Computed values

crystal  space group  system  functional  remark  E<sub>form</sub> [eV]
Mg<sub>5</sub>In<sub>6</sub>Al  Immm  neutral Mg antisite on the In site (next to 1 Al, 4 In and 7 Mg), 36-atom supercell, elemental reference states  PBEsol+D3(BJ)  doubtful: it includes the strain energy of another functional's geometry  0.1
Ca<sub>2</sub>Pt<sub>3</sub>PdGe<sub>4</sub>  P-4m2  neutral vacancy on the Ca sublattice, 30-atom supercell, elemental reference states  PET-MAD-S 1.6 (machine-learned potential)  -  3.5
Ni<sub>3</sub>Au<sub>2</sub>CuSn<sub>6</sub>  P-3m1  neutral Cu antisite on the Sn site (site 2 of 3), 36-atom supercell, elemental reference states  PET-OMat-S (machine-learned potential)  -  1.1
In2Ga3Al3Sb8  P1  neutral Ga-on-In antisite (site 1 of 2), 32-atom cell, from the pure elements  HSE06  -  -0.1
In<sub>8</sub>P<sub>4</sub>As<sub>3</sub>Sb  Cm  neutral vacancy on the In sublattice (site 3 of 8), 32-atom supercell, elemental reference states  PBEsol  doubtful  3.7
Sc<sub>2</sub>InGaN<sub>4</sub>  R3m  neutral vacancy on the Ga sublattice, 32-atom supercell, elemental reference states  PBEsol  doubtful  5.6
Sr<sub>2</sub>In<sub>2</sub>Al  C2/m  neutral H interstitial, 30-atom supercell, elemental reference states  r2SCAN  -  -0.2
Gd<sub>3</sub>CoAlS<sub>7</sub>  P6<sub>3</sub>  neutral Co antisite on the Gd site, 24-atom supercell, elemental reference states  PBEsol  -  5.6
Au<sub>5</sub>Ag<sub>2</sub>Zn<sub>5</sub>  C2/m  neutral vacancy on the Au sublattice (next to 2 Ag, 3 Au and 7 Zn), 36-atom supercell, elemental reference states  PBEsol  -  1.0
Hf<sub>3</sub>TiC<sub>2</sub>N<sub>2</sub>  C2/m  neutral vacancy on the Hf sublattice (site 4 of 4), 48-atom supercell, elemental reference states  r²SCAN+SOC  doubtful: it includes the strain energy of another functional's geometry  1.8
Pb<sub>6</sub>S<sub>2</sub>Se<sub>3</sub>Te  P3m1  neutral vacancy on the Pb sublattice (site 6 of 6), 36-atom supercell, elemental reference states  PBEsol  -  2.2
Pt3CuAl2  P4/mmm  neutral Cu vacancy, 24-atom cell, from the pure elements  PBEsol  -  1.0
In<sub>2</sub>Au<sub>4</sub>SbBi  I4/mmm  neutral vacancy on the In sublattice, 32-atom supercell, elemental reference states  PBEsol  doubtful: it relaxed to a cell whose proportions differ from the given one's by over 8%  1.0
Ba5In2Sn  Fmmm  neutral Sn-on-In antisite (site 1 of 2), 32-atom cell, from the pure elements  HSE06  doubtful: it includes the strain energy of another functional's geometry  -1.0
rubidium metaarsenite  Pbcm  neutral vacancy on the Rb sublattice, 32-atom supercell, elemental reference states  PBEsol  -  4.0
Al6N2P3As  Cm  neutral Li interstitial, 36-atom cell, from the pure elements  PBEsol  -  0.2